Relaxed structures from a DFT study of Mo on Al's site near the interface of amorphous Al2O3 on amorphous InGaZnO4

They can include metastable forms and reference structures, such as a clean host or a free molecule. Learned potentials proposed many of the starting structures, and made any amorphous part.

A periodic cell (Al51Ga20In20MoO158Zn20, charge +1, net moment 2 μB), relaxed in r2SCAN:
270
Lattice="11 0 0 0 11 0 0 0 25.6374" pbc="T T T"
O 7.496 9.4 0.099
O 0.212 9.89 0.167
Ga 8.355 3.68 0.299
In 2.519 3.877 0.461
Zn 6.916 0.186 0.736
Zn 3.543 0.485 0.671
O 5.674 7.28 0.778
In 9.351 9.011 1.013
O 8.897 5.293 1.083
O 3.808 5.391 1.129
O 5.747 3.176 1.213
Ga 5.627 5.114 1.153
In 10.893 6.087 1.202
In 3.366 7.471 1.164
O 1.246 7.747 1.174
O 3.271 9.728 1.532
O 3.042 2.167 1.625
O 9.119 2.609 1.603
O 0.374 0.873 1.721
Zn 0.017 2.818 1.711
Zn 1.381 9.745 1.837
O 0.941 4.435 2.155
O 5.686 0.219 2.299
O 8.665 10.57 2.321
O 9.572 7.494 2.513
Ga 5.697 2.035 2.602
O 6.315 5.503 2.856
Ga 10.238 0.248 3.038
Zn 8.39 5.785 2.981
O 4.205 7.615 3.094
Ga 2.759 1.989 3.434
Zn 8.797 2.837 3.508
O 0.287 9.697 3.472
In 4.181 9.811 3.469
O 7.127 1.989 3.744
O 1.003 6.669 3.673
O 4.515 2.623 3.913
Ga 10.682 7.935 3.949
O 2.783 0.286 4.045
Ga 1.278 4.828 3.979
Zn 4.952 4.642 4.066
In 7.302 10.865 4.124
O 9.326 4.514 4.229
O 1.503 2.95 4.32
In 5.966 7.275 4.321
O 10.014 1.41 4.428
Zn 2.808 7.064 4.353
O 5.953 9.331 4.407
O 3.147 5.126 4.567
O 7.872 6.816 4.98
Zn 1.508 10.153 5.027
O 2.894 8.813 5.124
O 8.713 10.015 5.425
O 6.154 4.142 5.534
Ga 5.602 2.368 5.556
Zn 0.063 2.945 5.681
O 10.608 8.094 5.748
O 6.472 0.826 5.9
O 0.805 4.904 5.898
In 8.279 4.909 5.979
O 4.963 6.78 6.129
In 9.697 0.531 6.433
In 2.724 4.071 6.451
O 4.033 2.316 6.611
In 8.613 8.195 6.564
O 0.774 10.75 6.727
Zn 0.247 6.534 6.757
O 9.594 2.644 6.937
In 3.823 8.294 6.952
Zn 2.632 0.921 7.154
O 1.405 2.538 7.201
O 4.069 10.396 7.328
Zn 5.621 5.398 7.401
O 9.365 6.279 7.383
O 1.698 7.687 7.62
In 6.292 10.799 7.665
O 7.368 4.438 7.808
O 6.979 8.787 7.766
Ga 0.771 9.303 7.912
O 8.382 0.404 8.102
O 3.974 4.507 8.056
In 8.04 2.546 8.487
O 6.027 1.86 8.607
Ga 4.365 2.706 8.569
O 10.071 9.041 8.628
In 0.216 3.064 8.853
Zn 8.485 5.521 9.027
O 4.151 8.322 9.064
O 3.273 1.179 9.152
Ga 3.822 10.219 9.242
O 5.909 6.117 9.287
O 1.901 9.773 9.369
O 10.892 1.137 9.59
O 9.387 3.801 9.624
Zn 2.235 7.607 9.59
In 6.282 8.152 9.652
O 5.651 10.385 9.821
In 9.311 10.888 9.937
O 1.728 3.884 10.004
Ga 9.975 7.89 10.142
Zn 1.586 0.518 10.16
O 8.301 7.067 10.238
O 4.564 3.405 10.39
Ga 4.69 5.275 10.357
O 0.484 6.919 10.384
Zn 6.08 1.27 10.528
O 8.032 1.482 10.568
O 3.197 6.409 10.782
Ga 2.906 2.98 11.191
O 9.77 9.37 11.302
In 1.271 5.338 11.574
O 2.178 1.396 11.733
In 9.154 2.833 11.684
O 3.396 9.372 11.821
O 5.438 5.926 12.033
Zn 7.529 6.274 11.961
Ga 4.231 7.511 11.982
O 5.905 8.483 11.977
O 10.926 3.721 12.147
O 5.23 1.224 12.233
O 8.133 4.536 12.416
Zn 5.038 10.327 12.353
O 2.871 4.218 12.527
O 10.143 1.137 12.807
Ga 0.963 1.304 13.088
Ga 9.822 8.922 13.086
O 8.328 7.735 13.234
Ga 2.313 9.152 13.32
Zn 4.371 4.888 13.443
O 0.588 8.277 13.406
O 3.277 7.382 13.528
Ga 5.963 2.036 13.664
O 0.682 5.573 13.671
O 7.815 2.209 13.793
Ga 6.718 8.447 13.761
Al 10.998 3.998 13.884
O 1.533 10.774 13.936
O 5.881 3.832 14.046
Al 7.761 4.075 14.075
O 6.289 10.201 14.062
O 0.987 2.624 14.354
Al 0.726 6.979 14.626
O 9.531 9.933 14.579
In 9.33 1.06 14.785
O 9.494 3.889 14.858
O 7.489 5.593 15.066
O 3.154 9.271 15.117
Al 3.684 7.548 15.333
O 5.791 7.642 15.255
O 5.348 1.46 15.354
O 4.171 5.739 15.358
O 10.266 7.234 15.563
Al 1.978 10.466 15.659
Al 6.213 10.944 15.657
O 3.103 3.443 15.82
O 2.017 6.806 15.777
Al 5.863 5.758 15.861
Al 8.716 6.496 16.016
Al 9.895 8.963 16.016
Al 1.435 2.573 16.094
Al 2.534 5.097 16.123
O 7.857 0.325 16.215
O 2.261 1.038 16.299
Al 4.658 2.814 16.346
O 0.742 4.296 16.408
O 8.269 8.242 16.395
O 0.509 9.668 16.399
O 10.562 1.899 16.481
Al 9.859 3.609 16.678
O 5.779 4.154 16.786
O 5.591 9.779 16.825
Al 6.586 8.249 16.956
O 8.096 2.843 17.241
O 8.959 5.191 17.218
O 4.016 7.701 17.322
O 6.677 6.434 17.424
Al 7.317 4.374 17.619
O 2.783 10.217 17.713
Al 7.948 1.176 17.755
O 4.365 1.977 17.857
O 2.64 5.237 17.906
Al 4.236 9.347 17.862
Al 2.703 1.109 18.112
O 1.587 2.578 18.116
Al 1.041 9.596 18.102
Al 1.119 4.356 18.423
Al 2.829 6.897 18.381
O 10.317 3.516 18.515
O 6.539 0.56 18.646
Al 10.915 1.801 18.623
O 10.279 9.056 18.631
O 9.358 0.796 18.744
O 1.493 7.993 18.651
O 6.829 8.55 18.746
O 0.122 5.793 18.785
O 0.891 0.21 18.857
Al 9.503 5.074 19.218
Al 7.283 6.844 19.2
O 7.515 4.799 19.338
Al 10.812 7.428 19.334
Al 5.189 1.575 19.387
O 9.021 6.871 19.501
Al 9.521 10.285 19.645
O 4.596 9.387 19.674
O 3.449 0.998 19.834
Al 6.435 10.009 19.785
O 3.551 6.715 19.992
O 6.07 2.843 20.376
O 1.744 4.38 20.396
O 6.032 6.456 20.436
O 0.415 1.922 20.453
O 8.038 10.22 20.528
Al 0.948 0.237 20.721
Al 6.243 4.657 20.739
Al 4.87 7.817 20.821
O 5.647 0.404 20.884
O 9.846 4.667 20.926
O 2.17 9.91 20.852
Al 3.849 10.64 20.911
Al 3.053 5.39 21.021
O 0.527 7.257 21.049
O 10.504 10.258 21.085
Al 1.272 3.015 21.447
O 6.21 8.851 21.528
O 4.507 4.529 21.631
Al 6.688 1.722 21.695
Al 1.733 8.433 21.742
Al 0.203 5.612 21.826
O 3.533 8.125 22.079
Al 7.629 9.667 22.143
O 8.313 2.358 22.196
O 7.227 4.784 22.291
O 2.67 2.45 22.439
Al 8.951 4.152 22.378
O 0.949 0.489 22.542
O 2.293 5.911 22.548
O 3.864 0.033 22.699
O 0.411 3.913 22.671
Al 4.154 3.278 22.856
Al 10.597 10.249 22.896
O 7.168 0.211 23.027
O 9.887 5.932 23.027
O 9.068 9.045 22.979
O 5.582 2.208 23.066
Al 2.431 0.854 23.297
O 0.786 8.875 23.262
Al 3.431 6.985 23.438
Al 5.388 0.179 23.619
Al 6.584 5.618 23.685
Al 9.326 7.42 23.697
Al 8.554 1.565 23.801
O 5.122 6.589 23.801
O 7.615 7.033 24.078
O 9.944 0.507 24.163
O 9.283 3.552 24.197
O 5.362 9.442 24.169
Al 0.056 3.896 24.367
O 4.08 3.479 24.607
O 2.688 7.774 24.783
O 2.125 0.514 24.954
Mo 6.248 8.126 24.964
Al 0.964 8.357 25.033
Al 5.698 2.661 25.079
O 6.618 4.55 25.111
O 5.175 0.88 25.247
O 7.474 1.967 25.183
O 0.95 5.128 25.219
O 10.226 7.617 25.195
O 0.574 2.544 25.357
Al 0.402 0.718 25.483

A periodic cell (Al51Ga20In20MoO158Zn20, charge +1, net moment 2 μB), relaxed in r2SCAN:
270
Lattice="11 0 0 0 11 0 0 0 25.6374" pbc="T T T"
O 7.667 9.59 0.166
O 0.29 9.933 0.243
Ga 8.336 3.721 0.316
In 2.549 3.931 0.483
Zn 6.91 0.287 0.687
Zn 3.569 0.526 0.69
O 5.823 7.197 0.903
O 8.947 5.313 1.095
O 1.367 7.729 1.144
In 9.446 9.101 1.104
O 5.845 3.228 1.234
Ga 5.679 5.209 1.179
O 3.833 5.403 1.242
In 10.937 6.13 1.157
In 3.501 7.497 1.15
O 3.089 2.208 1.629
O 9.084 2.635 1.628
O 3.365 9.773 1.573
Zn 10.987 2.877 1.677
O 0.407 0.954 1.764
Zn 1.486 9.694 1.855
O 0.932 4.469 2.164
O 5.765 0.277 2.295
O 9.673 7.507 2.534
Ga 5.803 2.078 2.619
O 8.829 10.549 2.561
O 6.39 5.501 2.93
Zn 8.461 5.78 2.984
O 4.306 7.67 3.113
Ga 10.403 0.29 3.159
Ga 2.852 2.008 3.431
Zn 8.858 2.817 3.547
O 0.432 9.7 3.506
In 4.319 9.863 3.475
O 1.115 6.696 3.699
O 7.171 2.006 3.848
O 4.6 2.646 3.923
Ga 1.343 4.847 3.97
Ga 10.782 7.939 3.969
O 2.905 0.317 4.086
Zn 5.012 4.659 4.09
O 1.61 2.971 4.327
O 9.344 4.51 4.261
In 6.072 7.312 4.313
In 7.477 10.895 4.266
Zn 2.916 7.092 4.359
O 6.092 9.376 4.41
O 10.09 1.429 4.556
O 3.209 5.147 4.582
O 7.961 6.874 5.027
Zn 1.643 10.154 5.039
O 3.028 8.83 5.157
Ga 5.705 2.357 5.559
O 6.196 4.155 5.584
Zn 0.103 2.882 5.652
O 8.82 10.076 5.663
O 10.7 8.077 5.761
O 0.83 4.859 5.877
O 6.612 0.859 6.02
In 8.299 4.959 5.987
O 5.065 6.777 6.114
In 2.764 4.011 6.389
O 4.104 2.285 6.586
Zn 0.317 6.492 6.739
In 8.734 8.209 6.677
O 0.901 10.709 6.745
In 9.829 0.496 6.756
In 3.946 8.275 6.972
Zn 2.726 0.874 7.121
O 9.7 2.609 7.074
O 1.47 2.493 7.171
Zn 5.65 5.357 7.39
O 9.439 6.237 7.389
O 4.185 10.367 7.363
O 1.811 7.61 7.593
O 7.431 4.435 7.825
O 7.01 8.768 7.802
In 6.396 10.803 7.771
Ga 0.852 9.209 7.861
O 3.978 4.484 8.027
O 8.431 0.393 8.381
In 8.053 2.558 8.549
Ga 4.364 2.691 8.543
O 10.141 8.893 8.473
O 6.035 1.882 8.637
In 0.234 3.058 8.788
Zn 8.541 5.528 9.036
O 3.302 1.149 9.113
O 4.208 8.289 9.093
O 5.917 6.081 9.277
O 1.944 9.716 9.339
Ga 3.866 10.179 9.265
O 10.915 1.065 9.392
Zn 2.242 7.553 9.576
O 9.452 3.841 9.66
In 6.316 8.12 9.667
O 5.664 10.4 9.903
Zn 1.607 0.503 10.029
O 1.669 3.903 10.011
Ga 9.981 7.93 10.073
O 8.309 7.082 10.22
Ga 4.676 5.259 10.331
In 9.349 0.183 10.398
O 4.514 3.389 10.387
O 0.466 6.925 10.382
Zn 5.994 1.371 10.56
O 7.929 1.716 10.659
O 3.177 6.365 10.772
Ga 2.849 2.997 11.188
O 9.742 9.358 11.276
O 2.133 1.38 11.63
In 1.194 5.33 11.604
In 9.152 3.027 11.707
O 3.409 9.342 11.777
O 5.411 5.9 12.014
Zn 7.492 6.35 11.966
Ga 4.22 7.485 11.957
O 5.916 8.438 11.974
O 5.171 1.22 12.264
O 10.977 3.642 12.289
Zn 5.054 10.308 12.293
O 10.062 1.001 12.482
O 8.115 4.641 12.453
O 2.801 4.189 12.567
Ga 0.868 1.252 12.926
Ga 9.805 8.929 13.081
O 8.31 7.765 13.244
Ga 2.295 9.122 13.262
Zn 4.345 4.859 13.415
O 0.549 8.279 13.39
O 3.244 7.367 13.488
O 0.558 5.615 13.632
Ga 5.944 2.02 13.679
O 7.809 2.2 13.745
Ga 6.693 8.45 13.782
O 1.494 10.751 13.82
O 5.873 3.825 14.022
Al 0.053 3.994 14.083
Al 7.73 4.086 14.079
O 6.271 10.206 14.051
O 0.787 2.374 14.345
Al 0.648 6.996 14.626
O 9.517 9.983 14.558
In 9.326 1.099 14.749
O 9.413 3.817 14.857
O 7.45 5.598 15.063
O 3.094 9.258 15.075
O 5.726 7.624 15.228
O 4.115 5.707 15.319
Al 3.629 7.529 15.3
O 5.336 1.459 15.374
O 10.211 7.271 15.597
Al 1.907 10.465 15.553
O 1.969 6.785 15.731
Al 6.198 10.939 15.657
O 3.054 3.389 15.769
Al 5.806 5.724 15.829
O 0.673 4.254 16.002
Al 2.451 5.05 16.044
Al 8.655 6.516 16.03
Al 9.827 9.012 16.04
Al 1.387 2.505 16.057
O 7.843 0.331 16.206
O 2.231 0.987 16.282
O 8.182 8.271 16.341
O 0.472 9.692 16.345
Al 4.594 2.78 16.375
O 10.505 1.878 16.516
Al 9.792 3.583 16.668
O 5.723 4.131 16.774
O 5.539 9.771 16.794
Al 6.512 8.235 16.927
O 8.058 2.847 17.241
O 8.937 5.179 17.196
O 3.957 7.683 17.277
O 6.639 6.41 17.382
Al 7.264 4.37 17.61
O 2.744 10.193 17.738
Al 7.901 1.181 17.753
O 2.516 5.21 17.822
Al 4.192 9.326 17.837
O 4.286 1.962 17.897
O 1.542 2.59 18.034
Al 2.637 1.065 18.116
Al 1.002 9.604 18.051
Al 2.733 6.878 18.309
O 10.332 3.541 18.484
O 1.383 7.966 18.549
O 10.191 9.112 18.529
O 6.48 0.575 18.632
Al 10.876 1.799 18.603
Al 1.175 4.306 18.645
O 6.74 8.524 18.715
O 0.853 0.213 18.823
O 9.306 0.84 18.761
O 0.151 5.761 18.921
Al 7.217 6.817 19.145
Al 9.47 5.072 19.188
O 7.465 4.773 19.328
O 8.956 6.858 19.312
Al 10.707 7.464 19.256
Al 5.107 1.556 19.438
O 4.562 9.377 19.64
Al 9.486 10.316 19.631
Al 6.384 10.014 19.76
O 3.344 0.936 19.872
O 3.488 6.736 19.917
O 1.932 4.234 20.34
O 0.447 1.93 20.425
O 5.959 2.857 20.441
O 5.979 6.43 20.38
O 7.992 10.181 20.482
Al 0.958 0.21 20.703
Al 4.854 7.802 20.723
Al 6.189 4.664 20.771
O 5.589 0.395 20.869
O 9.765 4.727 20.918
O 2.08 9.777 20.863
Al 3.753 10.532 20.919
O 0.1 7.507 20.992
Al 2.975 5.493 21.057
O 10.434 10.374 21.078
Al 1.303 2.998 21.461
O 6.188 8.814 21.508
Al 6.635 1.704 21.746
O 4.419 4.663 21.75
Al 0.072 5.782 21.757
Al 1.649 8.179 21.76
O 3.608 8.18 22.008
O 1.818 6.28 22.125
Al 7.606 9.655 22.114
O 8.274 2.379 22.216
O 7.197 4.842 22.305
Al 8.918 4.193 22.385
O 0.983 0.483 22.524
O 2.686 2.466 22.499
O 0.413 3.95 22.614
O 3.847 10.973 22.721
Al 4.147 3.341 22.909
Al 10.602 10.264 22.871
O 7.081 0.176 22.991
O 9.052 9.082 22.984
O 5.563 2.261 23.102
O 9.865 5.934 23.073
Al 2.444 0.863 23.306
O 0.745 8.849 23.279
Al 4.121 8.095 23.648
Al 5.37 0.123 23.658
Al 6.626 5.709 23.723
Al 9.423 7.481 23.716
Al 8.656 1.683 23.835
O 5.259 6.777 23.912
O 9.99 0.54 24.178
O 9.307 3.548 24.196
O 7.764 7.022 24.175
O 5.279 9.384 24.23
Al 0.094 3.94 24.318
O 4.092 3.526 24.663
O 2.834 8.085 24.798
O 2.15 0.549 24.971
Al 1.044 8.419 25.038
Al 5.718 2.706 25.075
O 6.65 4.575 25.104
Mo 6.501 8.153 25.112
O 7.497 1.99 25.175
O 0.998 5.156 25.195
O 10.292 7.679 25.243
O 5.188 0.908 25.25
O 0.58 2.59 25.355
Al 0.439 0.76 25.517

A periodic cell (Al51Ga20In20MoO158Zn20, net moment 1 μB), relaxed in r2SCAN:
270
Lattice="11 0 0 0 11 0 0 0 25.6374" pbc="T T T"
O 7.504 9.408 0.071
O 0.218 9.896 0.148
Ga 8.356 3.685 0.3
In 2.519 3.881 0.465
Zn 3.558 0.485 0.681
Zn 6.981 0.199 0.785
O 5.677 7.299 0.782
In 9.355 9.011 1.006
O 8.9 5.3 1.066
O 3.812 5.402 1.107
O 5.742 3.174 1.206
Ga 5.627 5.107 1.153
In 10.896 6.09 1.204
In 3.364 7.48 1.167
O 1.244 7.754 1.166
O 3.262 9.73 1.532
O 3.045 2.169 1.627
O 9.12 2.614 1.601
O 0.366 0.871 1.715
Zn 0.02 2.821 1.728
Zn 1.372 9.751 1.839
O 0.954 4.441 2.139
O 5.672 0.223 2.291
O 8.636 10.594 2.279
O 9.565 7.498 2.505
Ga 5.671 2.038 2.6
O 6.315 5.501 2.847
Ga 10.213 0.253 3.026
Zn 8.384 5.793 2.974
O 4.197 7.615 3.096
Ga 2.745 1.994 3.438
Zn 8.784 2.845 3.51
O 0.262 9.702 3.462
In 4.165 9.815 3.477
O 7.108 2.001 3.736
O 0.99 6.671 3.661
O 4.499 2.634 3.916
Ga 1.265 4.83 3.977
Ga 10.667 7.936 3.952
O 2.767 0.292 4.052
Zn 4.945 4.656 4.067
In 7.285 10.877 4.131
O 9.334 4.524 4.213
O 1.457 2.947 4.285
In 5.964 7.282 4.326
O 9.986 1.413 4.415
Zn 2.795 7.066 4.355
O 5.938 9.341 4.416
O 3.133 5.125 4.569
O 7.876 6.822 4.974
Zn 1.485 10.153 5.025
O 2.878 8.816 5.126
O 8.708 10.016 5.408
O 6.151 4.158 5.532
Ga 5.597 2.385 5.555
Zn 0.065 2.951 5.682
O 10.613 8.106 5.751
O 6.462 0.84 5.902
O 0.801 4.912 5.899
In 8.29 4.915 5.974
O 4.953 6.782 6.13
In 9.693 0.534 6.422
In 2.724 4.11 6.479
O 4.031 2.345 6.618
In 8.606 8.202 6.559
O 0.773 10.762 6.734
Zn 0.243 6.541 6.766
O 9.598 2.654 6.938
In 3.817 8.301 6.954
Zn 2.631 0.932 7.142
O 1.412 2.554 7.198
O 4.067 10.406 7.335
Zn 5.631 5.405 7.393
O 9.362 6.289 7.386
O 1.696 7.689 7.63
In 6.282 10.811 7.67
O 7.368 4.44 7.803
O 6.973 8.803 7.768
Ga 0.767 9.308 7.913
O 8.375 0.413 8.095
O 3.984 4.525 8.093
In 8.037 2.551 8.482
O 6.021 1.862 8.609
Ga 4.36 2.708 8.572
O 10.07 9.048 8.64
In 0.208 3.075 8.841
Zn 8.478 5.53 9.023
O 4.148 8.329 9.071
O 3.258 1.192 9.151
Ga 3.811 10.228 9.248
O 5.922 6.124 9.286
O 1.895 9.783 9.377
O 10.864 1.17 9.636
O 9.381 3.812 9.627
Zn 2.234 7.616 9.598
In 6.285 8.161 9.651
O 5.626 10.4 9.859
In 9.296 10.882 9.929
O 1.727 3.88 10.007
Zn 1.568 0.534 10.148
Ga 9.977 7.891 10.149
Ga 4.684 5.272 10.324
O 8.305 7.066 10.251
O 4.57 3.397 10.403
O 0.491 6.927 10.405
Zn 6.071 1.297 10.534
O 8.023 1.485 10.574
O 3.198 6.402 10.781
Ga 2.905 2.974 11.19
O 9.778 9.371 11.314
In 1.277 5.336 11.574
O 2.181 1.388 11.736
In 9.168 2.835 11.66
O 3.397 9.357 11.824
O 5.439 5.915 12.023
Zn 7.526 6.259 11.952
Ga 4.234 7.5 11.981
O 5.906 8.474 11.993
O 5.225 1.222 12.246
O 10.932 3.721 12.151
Zn 5.057 10.32 12.304
O 8.136 4.523 12.425
O 2.865 4.206 12.537
O 10.143 1.146 12.822
Ga 0.966 1.3 13.087
Ga 9.824 8.91 13.089
O 8.333 7.719 13.252
Ga 2.319 9.146 13.32
Zn 4.381 4.877 13.422
O 0.595 8.273 13.421
O 3.283 7.373 13.532
Ga 5.962 2.027 13.675
O 0.691 5.564 13.685
O 7.81 2.201 13.825
Ga 6.722 8.443 13.761
Al 0.002 3.991 13.885
O 1.536 10.77 13.938
O 5.879 3.826 14.06
Al 7.765 4.061 14.08
O 6.306 10.198 14.067
O 0.99 2.617 14.361
Al 0.735 6.973 14.633
O 9.536 9.925 14.583
In 9.333 1.052 14.788
O 9.502 3.886 14.866
O 7.493 5.578 15.076
O 3.155 9.263 15.124
Al 3.69 7.54 15.332
O 5.795 7.632 15.26
O 5.353 1.45 15.368
O 4.173 5.73 15.361
O 10.275 7.226 15.574
Al 1.978 10.46 15.656
Al 6.224 10.936 15.659
O 3.106 3.433 15.828
O 2.023 6.801 15.788
Al 5.864 5.745 15.859
Al 8.723 6.487 16.012
Al 9.899 8.956 16.017
Al 1.438 2.566 16.098
Al 2.542 5.089 16.122
O 7.867 0.315 16.224
O 2.261 1.029 16.305
Al 4.662 2.807 16.351
O 0.748 4.291 16.418
O 8.274 8.23 16.4
O 0.511 9.664 16.404
O 10.567 1.895 16.493
Al 9.864 3.605 16.682
O 5.779 4.147 16.795
O 5.598 9.772 16.826
Al 6.588 8.238 16.954
O 8.1 2.842 17.245
O 8.966 5.188 17.223
O 4.023 7.696 17.324
O 6.678 6.423 17.429
Al 7.321 4.375 17.619
O 2.787 10.212 17.721
Al 7.952 1.174 17.758
O 4.366 1.972 17.863
O 2.648 5.231 17.908
Al 4.242 9.343 17.861
Al 2.706 1.102 18.117
O 1.593 2.574 18.12
Al 1.046 9.593 18.106
Al 1.125 4.352 18.423
Al 2.832 6.893 18.377
O 10.322 3.513 18.519
O 6.542 0.555 18.645
Al 10.919 1.799 18.622
O 1.495 7.987 18.648
O 10.284 9.055 18.639
O 9.362 0.796 18.75
O 6.833 8.543 18.744
O 0.127 5.791 18.784
O 0.894 0.208 18.858
Al 9.508 5.07 19.218
Al 7.287 6.838 19.2
O 7.521 4.794 19.341
Al 10.816 7.424 19.334
Al 5.192 1.569 19.391
O 9.025 6.867 19.501
Al 9.526 10.286 19.65
O 4.599 9.382 19.672
O 3.448 0.994 19.839
Al 6.439 10.002 19.785
O 3.553 6.714 19.988
O 6.074 2.838 20.376
O 1.75 4.377 20.393
O 6.033 6.451 20.433
O 0.42 1.921 20.454
O 8.042 10.217 20.526
Al 0.957 0.236 20.723
Al 6.245 4.651 20.74
Al 4.874 7.813 20.819
O 2.174 9.904 20.847
O 5.648 0.399 20.877
O 9.853 4.663 20.924
Al 3.853 10.635 20.913
Al 3.056 5.389 21.017
O 0.529 7.255 21.047
O 10.509 10.264 21.087
Al 1.277 3.014 21.448
O 6.217 8.847 21.517
O 4.508 4.527 21.624
Al 6.69 1.714 21.7
Al 1.737 8.429 21.742
Al 0.208 5.611 21.829
O 3.539 8.124 22.075
Al 7.631 9.668 22.144
O 8.315 2.359 22.189
O 7.229 4.786 22.287
O 2.678 2.451 22.434
Al 8.951 4.155 22.375
O 0.963 0.488 22.541
O 2.294 5.917 22.54
O 3.871 0.034 22.697
O 0.421 3.915 22.671
Al 4.159 3.28 22.856
Al 10.603 10.252 22.899
O 7.164 0.213 23.016
O 9.883 5.931 23.019
O 9.073 9.045 22.972
O 5.588 2.214 23.061
Al 2.442 0.859 23.301
O 0.791 8.875 23.254
Al 3.436 6.986 23.438
Al 5.392 0.17 23.631
Al 6.586 5.618 23.686
Al 9.326 7.42 23.693
Al 8.568 1.585 23.802
O 5.123 6.585 23.793
O 7.618 7.033 24.071
O 9.95 0.514 24.151
O 9.287 3.546 24.185
O 5.359 9.433 24.154
Al 0.059 3.897 24.368
O 4.08 3.482 24.603
O 2.69 7.778 24.776
O 2.135 0.525 24.956
Mo 6.255 8.13 24.967
Al 0.967 8.359 25.03
Al 5.699 2.655 25.078
O 6.622 4.547 25.105
O 5.175 0.883 25.243
O 7.481 1.968 25.18
O 0.95 5.136 25.207
O 10.233 7.618 25.182
O 0.572 2.547 25.356
Al 0.411 0.724 25.485
